crystal  case  functional  remark  absolute IR intensity A per cell (E-field perpendicular to the surface) [km/mol]
α-cristobalite SiO2(101) surface with 4.9 single silanol groups per nm²  band of the O-H stretch of hydrogen-bonded OH bonded to Si (the 2nd highest in wavenumber of 3 such; one mode per cell) at the reacting site after the step O-SiMe3* + Sn(NMe2)4 → O-Sn(NMe2)3* + SiMe3(NMe2) (earlier: SiMe3(NMe2) binds at O-H and loses NMe2 as HNMe2), 1.6 nm² cell  r²SCAN+rVV10  not checked against measurements; the product may have lower forms  280